1. gaseous Nb(SH), name: (sulfanyl)niobium: ωB97M-V without VV10//ωB97X-D3(BJ) (remark: not checked against measurements) mean static electronic polarizability 15.4 Å³
2. gaseous TaH2F3, name: trifluorodihydridotantalum: ωB97M-V without VV10//ωB97X-D3(BJ) (remark: not checked against measurements) mean static electronic polarizability 6.46 Å³
3. gaseous CuCp(C2Me2), name: (2-butyne)(cyclopentadienyl)copper: ωB97M-V without VV10//ωB97X-D3(BJ) (remark: not checked against measurements) mean static electronic polarizability 18.9 Å³
4. gaseous Ge(CH2Ph)Cl3, name: (benzyl)trichlorogermane: ωB97M-V without VV10//ωB97X-D3(BJ) (remark: not checked against measurements) mean static electronic polarizability 22.6 Å³
5. gaseous FeI(CO)4, name: tetracarbonyliodoiron: ωB97M-V without VV10//ωB97X-D3(BJ) (remark: not checked against measurements) mean static electronic polarizability 18.5 Å³
6. gaseous Mn(MeCp)(CO)2, name: dicarbonyl(methylcyclopentadienyl)manganese: ωB97M-V without VV10//ωB97X-D3(BJ) (remark: not checked against measurements; a ground state's spin is unsure) mean static electronic polarizability 19.0 Å³
7. gaseous RuClBr, name: bromochlororuthenium: ωB97M-V without VV10//ωB97X-D3(BJ) (remark: not checked against measurements) mean static electronic polarizability 11.2 Å³
8. gaseous CrOF4, name: tetrafluorooxochromium: ωB97M-V without VV10//ωB97X-D3(BJ) (remark: not checked against measurements) mean static electronic polarizability 6.40 Å³
9. gaseous OsOCl, name: chlorooxoosmium: ωB97M-V without VV10//ωB97X-D3(BJ) (remark: not checked against measurements) mean static electronic polarizability 8.77 Å³
10. gaseous RhH(PF3)4, name: hydridotetrakis(trifluorophosphine)rhodium: ωB97M-V without VV10//ωB97X-D3(BJ) (remark: not checked against measurements) mean static electronic polarizability 19.3 Å³
11. gaseous TiCpBr3, name: tribromo(cyclopentadienyl)titanium: ωB97M-V without VV10//ωB97X-D3(BJ) (remark: not checked against measurements) mean static electronic polarizability 22.8 Å³
12. gaseous Rh(acac), name: (acetylacetonato)rhodium: ωB97M-V without VV10//ωB97X-D3(BJ) (remark: not checked against measurements; a ground state's spin is unsure; spin-contaminated) mean static electronic polarizability 15.6 Å³
13. gaseous GaMe(NiPr2), name: (diisopropylamido)(methyl)gallium: ωB97M-V without VV10//ωB97X-D3(BJ) (remark: not checked against measurements) mean static electronic polarizability 19.8 Å³
14. gaseous CuS, name: copper monosulfide: ωB97M-V without VV10//ωB97X-D3(BJ) (remark: not checked against measurements) mean static electronic polarizability 7.26 Å³
15. gaseous AlH2(OSiH3), name: dihydrido(siloxo)aluminium: ωB97M-V without VV10//ωB97X-D3(BJ) (remark: not checked against measurements) mean static electronic polarizability 8.50 Å³
16. gaseous Ru(OH), name: hydroxoruthenium: ωB97M-V without VV10//ωB97X-D3(BJ) (remark: not checked against measurements) mean static electronic polarizability 6.91 Å³